First-principles data

Calculations on V_{Cd}[0] (site 3 of 4) in Cd4SSe2Te in Pm (supercell of 32 atoms) with LDA (remark: doubtful: the moment doesn't fit the electron count, so bands are partly filled on this k-mesh) yield a total spin moment ms of the cell of 0.518 Bohr magnetons and a maximum atom-resolved spin moment of 0.055 Bohr magnetons.

Calculations on Bi4SbAs3Se6Te6 in Pm with PET-OMat-S+D3(BJ) (machine-learned potential) yield a bulk modulus of 39 GPa.

With LDA, we obtain for the (10-10) BaCP2 surface in R-3m (9.0 Å thick layer) an electron affinity (EA) of 3.8 eV.

Calculations on the (11-20) ZnCdSe2 surface in P3m1 (10.3 Å thick layer) with Stillinger-Weber (force field) yield a surface energy σ of 0.8 J/m².

Calculations on the (010) GaIn5As6 surface in Cm (6.5 Å thick layer) with LDA (remark: doubtful: it includes the strain energy of another functional's geometry) yield a surface energy σ of 0.7 J/m².

With PBEsol, we obtain for the (0001) β-trigermanium tetranitride surface in P63/m (4.6 Å thick layer) an ionization energy of 6.1 eV.

With r²SCAN, we obtain for the (0001) CrSi2-type niobium digermanide surface (11.4 Å thick layer) a workfunction of 4.3 eV.

Calculations on Al2Ga3AsSb4 in Cm with LDA yield an average electron effective mass of 0.03 m0.

Calculations on the (100) ZnCd4Te5 surface in Imm2 (4.6 Å thick layer) with PBE yield an average nearest-neighbor distance of 2.715 Å, a film thickness (nucleus to nucleus) of 2.939 Å and a shortest interatomic distance of 2.592 Å.

With MS2, we obtain for Mo2WTaN4 in P3m1 an electronic density of states near the Fermi level (within about 0.4 eV) of 0.336 states/eV per atom.

Calculations on ScAlN2 in P-6m2 with PET-MAD-S 1.6 (machine-learned potential) yield an E_f of -1.7 eV atom⁻¹.

Calculations on the (0001) 4H-germanium surface (hydrogen-terminated film, 19.7 Å thick) with PBE yield a workfunction of 4.3 eV.

Calculations on a two-dimensional crystal of Pb4SeS3 with PET-OMAD-S (machine-learned potential) (remark: doubtful: the cell and its end members may not have kept one structure) yield a mixing energy relative to isostructural PbSe and PbS sheets of 1.216 meV/atom.

Calculations on Pt_{Co} in Co2Ta in Fd-3m (1 out of 16) with PBEsol yield an electronic density of states near the Fermi level (within about 0.4 eV) of 1.371 states/eV per atom, an electron spin polarization in an energy window around EF of -9.71 % and a maximum atom-resolved spin moment of 0.292 Bohr magnetons.

Calculations on the (010) surface of Ga2AsN in Cm (16.0 Å film) with PBE yield an electron affinity (EA) of 4.0 eV.

Calculations on Pb_{Hg} in B2 HgLi (1 out of 16) with SCAN (remark: doubtful: it includes the strain energy of another functional's geometry) yield a substitution energy of 0.1 eV.